Calculated properties

formula & symmetry & system & method & remark & result \\
\hline
As2 Ga5 P3 & I-4m2 & (100) surface, 7.9-Å-thick slab & DFT (PBE) & - & specific surface energy 0.7 J/m2 \\
In2Al2PAs3 & R3m & neutral In-on-P antisite, 32-atom cell, from the pure elements & PET-OMat-S (machine-learned potential) & - & defect formation enthalpy ΔH$_f$ 2.2 eV \\
PdNiGeSi & Pmn21 & - & PBE+rVV10L & doubtful: it includes the strain energy of another functional's geometry & ΔE$_f$ -0.4 eV atom⁻¹ \\
MoFeP & Pnma & - & MACE-MPA-0 (machine-learned potential) & - & mean atomic volume 12 Å³/atom \\
Ga1 In3 N4 & P3m1 & - & PET-OMat-S (machine-learned potential) & - & mean atomic volume 15 Å³/atom \\
Ca1 Mo2 O8 Pb1 & I-4 & vanadium incorporated on the Mo sublattice (site 1 of 2), 1/4 substitution & PET-MAD-S 1.6 (machine-learned potential) & - & substitution energy E$_{sub}$ 0.5 eV \\
Ag2 S3 Ta2 Te3 & Amm2 & Pb incorporated on the Ag sublattice (Pb$_{\mathrm{Ag}}$), 1/6 substitution & PET-OMAD-S (machine-learned potential) & - & substitution energy E$_{sub}$ 0.1 eV \\
orthorhombic CaTiO$_3$ & Pnma & (100) surface, 10.9-Å-thick slab & SevenNet-l3i5 (machine-learned potential) & - & specific surface energy 0.9 J/m2 \\
C1 N1 Nb1 Ti1 & C2/m & (010) surface, 4.6-Å-thick slab & DFT (PBEsol) & - & work function φ 3.9 eV \\
antiferrodistortive SrTiO$_3$ & - & neutral missing Ti atom (V$_{\mathrm{Ti}}$), 40-atom cell, μ$_i$ = μ$_i$(pure element) & MACE-MPA-0 (machine-learned potential) & - & defect formation enthalpy ΔH$_f$ 14.4 eV \\
Sn1 Te4 Zr1 & P2/m & ultrathin sheet, 2 monolayers & RPBE & doubtful & average DOS within approximately ±0.2 eV of the Fermi level 0.326 states/eV per atom \\
P1 Ru2 & Fm-3m & (111) surface, 9.5-Å-thick slab & DFT-LDA & doubtful: it includes the strain energy of another functional's geometry & specific surface energy 2.3 J/m2 \\